Simulation summary

1. polar orthorhombic HfO2 doped with 3.12% Ca (cation-site basis) with both compensating (1.56%) and uncompensated (1.56%) vacancies on the O sites, stress-free, one quasi-random Hf31CaO62 cell, single domain, axis 1 the long one and 3 along the polarization as counted from fluorite: r2SCAN+rVV10 clamped-ion piezoelectric constant e33 0.57 C/m², internal-strain part of the piezoelectric constant e33 -1.96 C/m², clamped-ion elastic constant C33 438 GPa
2. wurtzite ZnO co-doped with Na (25% of cation sites) and Al (25% of cation sites), stress-free, one quasi-random Zn24Na12Al12O48 cell, single domain: r2SCAN+rVV10 clamped-ion piezoelectric constant e33 -0.37 C/m², internal-strain part of the piezoelectric constant e33 1.69 C/m², clamped-ion elastic constant C33 288 GPa